Simulation summary

Ag3AuAl4S2Te6 in P1
functional: PET-OMAD-S+D3(BJ) (machine-learned potential)
remark: doubtful: the cell and its end members may not have kept one structure
enthalpy of mixing ΔH_mix from the P1 end members Ag2Al2STe3 and Au2Al2STe3: 5.449 meV per atom

Al4Au3AgS2Te6 in #1
functional: r2SCAN meta-GGA
remark: doubtful: it includes the strain energy of another functional's geometry
enthalpy of mixing ΔH_mix from the P1 end members Ag2Al2STe3 and Au2Al2STe3: 6.503 meV per atom